Simulation summary

We ran MS-B86bl on RbCuGaF6 (space group P312, trigonal) (remark: doubtful: the average over energy may be far from the value at the Fermi level itself, and can even change the other way) and found that its near-Fermi-level density of states (DOS, window half-width ≈ 0.2 eV) is 0.590 states/eV per atom. We ran r2SCAN meta-GGA on VCoGe2 (space group P4/nmm, tetragonal) and found that its near-Fermi-level density of states (DOS, window half-width ≈ 0.2 eV) is 0.695 states/eV per atom. We ran r²SCAN-L on alpha-molybdenum diboride (+3% (11-20) biaxial strain, out-of-plane dimension fixed) and found that its near-Fermi-level density of states (DOS, window half-width ≈ 0.2 eV) is 0.577 states/eV per atom, its Fermi-surface average of vF is 5.638 10⁵ m/s, its E_strain is 31.95 meV per atom and its direction-averaged in-plane stress σip (positive for tension) is 18.61 GPa. When Ta2P3 (space group C2/m, monoclinic) (using the W2P3 cell parameters) is calculated with r2SCAN meta-GGA, the near-Fermi-level density of states (DOS, window half-width ≈ 0.2 eV) is 0.448 states/eV per atom. When cubic niobium-tin (biaxial ε∥ = -3%, (110) plane) is calculated with DFT (PBEsol) (remark: doubtful: the cells may differ in a second way, such as a distortion that only some of them made, so their differences needn't come from the stated change), the near-Fermi-level density of states (DOS, window half-width ≈ 0.2 eV) is 1.184 states/eV per atom. When Sc2FeAl4Si2 (space group I4/mmm) is calculated with revTPSS, the near-Fermi-level density of states (DOS, window half-width ≈ 0.2 eV) is 0.443 states/eV per atom. We ran HSE06 hybrid DFT on Ca2PdRh3Ge2P2 (space group C2) and found that its near-Fermi-level density of states (DOS, window half-width ≈ 0.2 eV) is 0.354 states/eV per atom. When Lu2SnO (space group P4/nmm) (+4.5% uniaxial strain along [110], other dimensions held) is calculated with r2SCAN meta-GGA, the near-Fermi-level density of states (DOS, window half-width ≈ 0.2 eV) is 0.118 states/eV per atom, the E_strain is 24.35 meV per atom and the longitudinal stress in uniaxial tension (+) or compression (−) is 8.417 GPa. We ran DFT (PBEsol) on CeAuGe (space group P63mc) (-0.8% biaxial strain in the (11-20) plane) (remark: doubtful: the average over energy may be far from the value at the Fermi level itself, and can even change the other way) and found that its near-Fermi-level density of states (DOS, window half-width ≈ 0.2 eV) is 2.666 states/eV per atom. When InBi (space group P-6m2) (-1% uniaxial strain along [0001]) is calculated with TM (remark: doubtful: it relaxed to a cell whose proportions differ from the given one's by over 8%), the near-Fermi-level density of states (DOS, window half-width ≈ 0.2 eV) is 0.538 states/eV per atom, the Fermi-surface average of vF is 11.02 10⁵ m/s, the E_strain is 0.227 meV per atom and the longitudinal stress in uniaxial tension (+) or compression (−) is -0.624 GPa. When full-Heusler ZrCo2Ga (space group Fm-3m, cubic) (biaxial ε∥ = +2%, (001) plane) is calculated with r2SCAN meta-GGA, the near-Fermi-level density of states (DOS, window half-width ≈ 0.2 eV) is 0.401 states/eV per atom, the Fermi-surface average of vF is 3.650 10⁵ m/s, the spin polarization around the Fermi energy is 68.65 %, the maximum local spin moment is 0.831 Bohr magnetons, the E_strain is 7.470 meV per atom and the direction-averaged in-plane stress σip (positive for tension) is 4.825 GPa. When EuNiCu2 (space group R3m, rhombohedral) is calculated with DFT (PBEsol), the near-Fermi-level density of states (DOS, window half-width ≈ 0.2 eV) is 2.516 states/eV per atom, the Fermi-surface average of vF is 0.970 10⁵ m/s, the spin polarization around the Fermi energy is 82.40 % and the maximum local spin moment is 6.507 Bohr magnetons.